Simulation summary

r2SCAN meta-GGA run on HfNbN2 in P-3m1, trigonal, (2,2) superlattice finished: DOS within ~0.4 eV of E_F = 0.242 states/eV per atom
r2SCAN meta-GGA run on TaNb3Pt in Cm, monoclinic finished: DOS within ~0.4 eV of E_F = 0.826 states/eV per atom, highest phonon frequency at q = 0 for the cell used in the calculation = 233.5 cm^-1, mixing energy relative to Nb4Pt and Ta4Pt in the C2/m structure = -5.705 meV per atom
HSE06 hybrid DFT run on NbNi2Si2 in Fmmm finished: DOS within ~0.4 eV of E_F = 0.325 states/eV per atom
r²SCAN+SOC run on SbSe5 in P2/m, monoclinic finished: DOS within ~0.4 eV of E_F = 0.317 states/eV per atom
DFT (PBEsol) run on TiTa2Mo in Immm, orthorhombic finished: DOS within ~0.4 eV of E_F = 1.159 states/eV per atom
HSE06 hybrid DFT run on ZrScRh10 in C2/m, monoclinic finished: DOS within ~0.4 eV of E_F = 0.760 states/eV per atom
OFR2 run on NiPdSi4 in P4/mmm finished: DOS within ~0.4 eV of E_F = 0.296 states/eV per atom
r²SCAN+rVV10 run on LaNi2AsN in Cmcm, orthorhombic finished: DOS within ~0.4 eV of E_F = 0.658 states/eV per atom
TM run on Mn2FeOsSi8 in I4/mmm, tetragonal finished: DOS within ~0.4 eV of E_F = 0.439 states/eV per atom
DFT-LDA run on ZrTi3Te8 in R-3m, -1.5% uniaxial strain along [1-100] finished: DOS within ~0.4 eV of E_F = 0.500 states/eV per atom, strain energy = 1.565 meV per atom, uniaxial normal stress (compression negative) = -1.155 GPa
HSE06 hybrid DFT run on VMo in Pm-3m, cubic finished: DOS within ~0.4 eV of E_F = 0.677 states/eV per atom
r²SCAN+rVV10 run on ordered Sn0.6Ge0.4Te2 in P-3m1, trigonal (remark: doubtful: it relaxed to a cell whose proportions differ from the given one's by over 8%) finished: DOS within ~0.4 eV of E_F = 0.490 states/eV per atom
HSEsol run on HfAuAl in Amm2 (remark: doubtful: the cells may differ in a second way, such as a distortion that only some of them made, so their differences needn't come from the stated change) finished: DOS within ~0.4 eV of E_F = 0.400 states/eV per atom
r²SCAN+rVV10 run on Ge3SbGaTe6 in R3m finished: DOS within ~0.4 eV of E_F = 0.302 states/eV per atom
DFT (PBEsol) run on SrMo2SiGeC in P4mm, tetragonal finished: DOS within ~0.4 eV of E_F = 0.470 states/eV per atom, highest phonon frequency at q = 0 for the cell used in the calculation = 717.0 cm^-1, mixing energy relative to SrMo2Si2C and SrMo2Ge2C in the P4/mmm structure = -3.675 meV per atom
TM run on SnPbC2Si8 in P1, triclinic finished: DOS within ~0.4 eV of E_F = 0.151 states/eV per atom
DFT-LDA run on InScO2 in C2/m finished: DOS within ~0.4 eV of E_F = 0.303 states/eV per atom
optB88-vdW run on La6Al3Ga2Ge in C2 finished: DOS within ~0.4 eV of E_F = 1.050 states/eV per atom
r²SCAN+SOC run on Ga2InNSb2 in Cm, monoclinic finished: DOS within ~0.4 eV of E_F = 0.067 states/eV per atom
r²SCAN+D3(BJ) run on Hf2ZrTaSe2Te6 in P1, triclinic finished: DOS within ~0.4 eV of E_F = 0.377 states/eV per atom, highest phonon frequency at q = 0 for the cell used in the calculation = 219.8 cm^-1, mixing energy relative to HfZrSeTe3 and HfTaSeTe3 in the Cm structure = 3.904 meV per atom
SG4 run on Sc6PtAuIn4 in I4/mmm, tetragonal finished: DOS within ~0.4 eV of E_F = 0.768 states/eV per atom
r²SCAN+D4 run on ordered In0.5AlGa0.5PBi in Amm2, orthorhombic finished: DOS within ~0.4 eV of E_F = 0.066 states/eV per atom
r2SCAN meta-GGA run on L12 PtAu3 in Pm-3m finished: DOS within ~0.4 eV of E_F = 0.430 states/eV per atom, highest phonon frequency at q = 0 for the cell used in the calculation = 160.3 cm^-1
r²SCAN+SOC run on ZrTi2ZnIn2 in I4/mmm finished: DOS within ~0.4 eV of E_F = 0.803 states/eV per atom